Computed values

Sc₂As (P6̄2m), neutral As vacancy (V_{As}) (site 1 of 2), 27-atom supercell by DFT-r2SCAN -> average DOS within approximately ±0.4 eV of the Fermi level 1.051 states/eV per atom
IrMg₃Ca₂ (P6₃/mmc), Na substitutional on Ca (Na_{Ca}), 1/12 substitution by DFT-PBEsol -> average DOS within approximately ±0.4 eV of the Fermi level 0.565 states/eV per atom
ZrY₂CaP₄ (P2/m) by DFT (LDA) -> average DOS within approximately ±0.4 eV of the Fermi level 0.177 states/eV per atom
Fe₂ZrSr₃O₉ (P3̄m1), neutral Sr vacancy (V_{Sr}) (site 1 of 2), 45-atom supercell by BEEF-vdW -> average DOS within approximately ±0.4 eV of the Fermi level 0.291 states/eV per atom, spin polarization near the Fermi level -10.99 %, net spin magnetization integrated over the cell 20.15 μB, largest on-site spin moment 2.720 μB
Mo₃V₁₃ (Amm2), neutral vanadium vacancy (Vac_{V}) (site 3 of 7), 32-atom supercell by SCAN+rVV10 -> average DOS within approximately ±0.4 eV of the Fermi level 1.265 states/eV per atom
ruthenium diselenide (C2/m), Ta substitutional on Ru (Ta_{Ru}), 1/12 substitution by rVV10 -> average DOS within approximately ±0.4 eV of the Fermi level 0.338 states/eV per atom
Pt₂Sc₃Mg (Pmc2₁) by r2SCAN+D3(BJ) -> average DOS within approximately ±0.4 eV of the Fermi level 0.790 states/eV per atom
InIr₂Sc (P4/mmm) by DFT-r2SCAN -> average DOS within approximately ±0.4 eV of the Fermi level 0.215 states/eV per atom
Nb₈Ti₂Ge₃Si₃ (P1), neutral antisite Ge on the Nb sublattice (Ge_{Nb}) (site 2 of 4), 32-atom supercell by optB88-vdW -> average DOS within approximately ±0.4 eV of the Fermi level 0.644 states/eV per atom
AlTi₂N (R3m), neutral Ti vacancy (V_{Ti}) (site 1 of 2), 28-atom supercell by HSE12 -> average DOS within approximately ±0.4 eV of the Fermi level 0.290 states/eV per atom
rock-salt ScSe (Fm-3m) by DFT-PBEsol -> average DOS within approximately ±0.4 eV of the Fermi level 0.601 states/eV per atom
InGaPSb (P3m1), Sn substituting for In, 25% Sn by DFT-PBEsol -> average DOS within approximately ±0.4 eV of the Fermi level 0.269 states/eV per atom